Q: What does a model fitted to full electron-phonon transport (PBEsol, on bands fitted to HSE06's) give for tungsten diselenide [R3m, No. 160] (carriers: holes)?
A: The peak directionally averaged thermoelectric power factor for holes, predicted by a model fit to full matrix elements is 30 μW/(cm K²).

Task: estimate the r2SCAN result for Ni9 Pt1 [I4/mmm, No. 139].
Answer: maximum local moment m_max 0.88 Bohr magnetons, magnetization 0.73 T and unsigned degree of spin polarisation at EF 78 %